Compound & Space group & Theory & Result \\
\hline
Er5Pt3 & P63/mcm & r²SCAN & average volume of erbium atoms by Bader partitioning 17.7 Å^3; average volume of platinum atoms by Bader partitioning 30.8 Å^3 \\
AgCr$_2$GaO$_8$ & #147 & r²SCAN & average volume of silver atoms by Bader partitioning 17.6 Å^3; average volume of gallium atoms by Bader partitioning 6.7 Å^3; average volume of chromium atoms by Bader partitioning 7.1 Å^3; average volume of oxygen atoms by Bader partitioning 15.0 Å^3 \\
Sn4AsTeSe2 & P2/m & r2SCAN+rVV10 & average volume of tin atoms by Bader partitioning 23.5 Å^3; average volume of arsenic atoms by Bader partitioning 28.4 Å^3; average volume of tellurium atoms by Bader partitioning 34.1 Å^3; average volume of selenium atoms by Bader partitioning 29.5 Å^3 \\
CaC2O4·3H2O & P-1 & r2SCAN+rVV10 & average volume of calcium atoms by Bader partitioning 11.5 Å^3; average volume of hydrogen atoms by Bader partitioning 1.9 Å^3; average volume of carbon atoms by Bader partitioning 5.3 Å^3; average volume of oxygen atoms by Bader partitioning 16.6 Å^3 \\
Ga$_2$LaRh & #63 & r²SCAN & average volume of lanthanum atoms by Bader partitioning 22.1 Å^3; average volume of rhodium atoms by Bader partitioning 21.2 Å^3; average volume of gallium atoms by Bader partitioning 18.5 Å^3 \\
KLiSeO3·2H2O & P1 & r²SCAN & average volume of potassium atoms by Bader partitioning 21.4 Å^3; average volume of lithium atoms by Bader partitioning 3.0 Å^3; average volume of hydrogen atoms by Bader partitioning 1.7 Å^3; average volume of selenium atoms by Bader partitioning 18.2 Å^3; average volume of oxygen atoms by Bader partitioning 18.6 Å^3 \\
CuPdS$_4$Sn & #74 & r²SCAN & average volume of copper atoms by Bader partitioning 14.3 Å^3; average volume of palladium atoms by Bader partitioning 14.7 Å^3; average volume of tin atoms by Bader partitioning 14.4 Å^3; average volume of sulfur atoms by Bader partitioning 22.6 Å^3 \\
Cl$_4$FeRbTl & #2 & r2SCAN+U+rVV10 & average volume of rubidium atoms by Bader partitioning 27.2 Å^3; average volume of thallium atoms by Bader partitioning 32.2 Å^3; average volume of iron atoms by Bader partitioning 13.1 Å^3; average volume of chlorine atoms by Bader partitioning 32.8 Å^3 \\
FrRbTe$_5$ & #8 & r2SCAN+rVV10 & average volume of francium atoms by Bader partitioning 42.1 Å^3; average volume of rubidium atoms by Bader partitioning 30.7 Å^3; average volume of tellurium atoms by Bader partitioning 42.9 Å^3 \\
Au$_4$CuYZn$_2$ & #166 & r²SCAN & average volume of yttrium atoms by Bader partitioning 15.3 Å^3; average volume of copper atoms by Bader partitioning 11.1 Å^3; average volume of gold atoms by Bader partitioning 22.5 Å^3; average volume of zinc atoms by Bader partitioning 12.6 Å^3 \\
BaRhSn$_3$ & #107 & r²SCAN & average volume of barium atoms by Bader partitioning 26.9 Å^3; average volume of rhodium atoms by Bader partitioning 24.2 Å^3; average volume of tin atoms by Bader partitioning 27.3 Å^3 \\
TlAsO$_4$ (thallium(III) arsenate) & #63 & r²SCAN & average volume of thallium atoms by Bader partitioning 15.5 Å^3; average volume of arsenic atoms by Bader partitioning 8.0 Å^3; average volume of oxygen atoms by Bader partitioning 15.2 Å^3 \\
C$_4$GaZr$_6$ & #63 & r²SCAN & average volume of zirconium atoms by Bader partitioning 13.6 Å^3; average volume of gallium atoms by Bader partitioning 25.4 Å^3; average volume of carbon atoms by Bader partitioning 15.1 Å^3 \\
Ag$_2$LaSc$_2$ & #127 & r²SCAN & average volume of lanthanum atoms by Bader partitioning 26.5 Å^3; average volume of scandium atoms by Bader partitioning 13.3 Å^3; average volume of silver atoms by Bader partitioning 30.3 Å^3 \\
monoclinic scandia & - & r²SCAN & average volume of scandium atoms by Bader partitioning 8.4 Å^3; average volume of oxygen atoms by Bader partitioning 12.8 Å^3 \\
LaSc$_2$Y$_2$ & #127 & r²SCAN & average volume of lanthanum atoms by Bader partitioning 32.0 Å^3; average volume of yttrium atoms by Bader partitioning 30.5 Å^3; average volume of scandium atoms by Bader partitioning 29.4 Å^3 \\
Ga$_4$La$_2$MnPt$_3$ & #115 & r²SCAN & average volume of lanthanum atoms by Bader partitioning 21.4 Å^3; average volume of manganese atoms by Bader partitioning 15.0 Å^3; average volume of platinum atoms by Bader partitioning 25.4 Å^3; average volume of gallium atoms by Bader partitioning 15.6 Å^3 \\
HfMnGe & I4/mmm & r²SCAN & average volume of hafnium atoms by Bader partitioning 15.3 Å^3; average volume of manganese atoms by Bader partitioning 13.3 Å^3; average volume of germanium atoms by Bader partitioning 21.7 Å^3 \\
CSe$_3$Ta$_3$ & #148 & r2SCAN+rVV10 & average volume of tantalum atoms by Bader partitioning 14.0 Å^3; average volume of carbon atoms by Bader partitioning 12.1 Å^3; average volume of selenium atoms by Bader partitioning 24.9 Å^3 \\
K2BiIO6 & #225 & r²SCAN & average volume of potassium atoms by Bader partitioning 17.6 Å^3; average volume of bismuth atoms by Bader partitioning 16.4 Å^3; average volume of iodine atoms by Bader partitioning 8.5 Å^3; average volume of oxygen atoms by Bader partitioning 14.5 Å^3 \\
Nb2V4Mo3 & C2/m & r²SCAN & average volume of niobium atoms by Bader partitioning 15.9 Å^3; average volume of vanadium atoms by Bader partitioning 12.1 Å^3; average volume of molybdenum atoms by Bader partitioning 18.6 Å^3 \\
K$_2$Mn(SO$_4$)$_2$·2H$_2$O & #2 & r2SCAN+U & average volume of potassium atoms by Bader partitioning 19.2 Å^3; average volume of manganese atoms by Bader partitioning 10.2 Å^3; average volume of hydrogen atoms by Bader partitioning 1.7 Å^3; average volume of sulfur atoms by Bader partitioning 3.6 Å^3; average volume of oxygen atoms by Bader partitioning 16.3 Å^3 \\
CaYbZn$_4$ & #44 & r²SCAN & average volume of calcium atoms by Bader partitioning 14.3 Å^3; average volume of ytterbium atoms by Bader partitioning 18.0 Å^3; average volume of zinc atoms by Bader partitioning 22.1 Å^3 \\
stannite CdCu$_2$SiTe$_4$ & #121 & r2SCAN+rVV10 & average volume of copper atoms by Bader partitioning 16.9 Å^3; average volume of cadmium atoms by Bader partitioning 23.8 Å^3; average volume of silicon atoms by Bader partitioning 17.3 Å^3; average volume of tellurium atoms by Bader partitioning 36.4 Å^3 \\
Ge$_6$Mg$_7$Pr$_4$ & #12 & r²SCAN & average volume of praseodymium atoms by Bader partitioning 23.4 Å^3; average volume of magnesium atoms by Bader partitioning 7.5 Å^3; average volume of germanium atoms by Bader partitioning 41.5 Å^3 \\
PaPb$_3$Se$_6$Tl$_2$ & #12 & r2SCAN+rVV10 & average volume of thallium atoms by Bader partitioning 29.4 Å^3; average volume of lead atoms by Bader partitioning 26.9 Å^3; average volume of protactinium atoms by Bader partitioning 22.2 Å^3; average volume of selenium atoms by Bader partitioning 32.8 Å^3 \\
NaAg3Cl6 & Cmmm & r2SCAN+rVV10 & average volume of sodium atoms by Bader partitioning 10.6 Å^3; average volume of silver atoms by Bader partitioning 18.9 Å^3; average volume of chlorine atoms by Bader partitioning 28.9 Å^3 \\
Nb$_{14}$PtV & #123 & r²SCAN & average volume of niobium atoms by Bader partitioning 17.4 Å^3; average volume of vanadium atoms by Bader partitioning 13.7 Å^3; average volume of platinum atoms by Bader partitioning 23.2 Å^3 \\
Ca2PtSi2 & C2/m & r²SCAN & average volume of calcium atoms by Bader partitioning 13.7 Å^3; average volume of platinum atoms by Bader partitioning 30.7 Å^3; average volume of silicon atoms by Bader partitioning 23.1 Å^3 \\
I$_3$OSc$_2$ & #12 & r2SCAN+rVV10 & average volume of scandium atoms by Bader partitioning 11.8 Å^3; average volume of oxygen atoms by Bader partitioning 13.1 Å^3; average volume of iodine atoms by Bader partitioning 45.5 Å^3 \\
CaC$_2$O$_4$N$_4$H$_6$ & #14 & r2SCAN+rVV10 & average volume of calcium atoms by Bader partitioning 11.7 Å^3; average volume of carbon atoms by Bader partitioning 3.9 Å^3; average volume of oxygen atoms by Bader partitioning 16.3 Å^3; average volume of nitrogen atoms by Bader partitioning 13.4 Å^3; average volume of hydrogen atoms by Bader partitioning 3.5 Å^3 \\
B$_3$GaNi$_{10}$ & #225 & r²SCAN & average volume of nickel atoms by Bader partitioning 10.5 Å^3; average volume of gallium atoms by Bader partitioning 11.8 Å^3; average volume of boron atoms by Bader partitioning 7.1 Å^3 \\